Simulation summary

Within PBEsol, Li2CN2 (I4/mmm) (+1.5% biaxial strain in the (001) plane) is found to have a calculated energy gap of 3.61 eV.